Task: estimate the HSE06 result for Sc4AuSe3 (space group #13).
Answer: mean density of states in a window of roughly ±0.4 eV centred on EF 0.405 states/eV per atom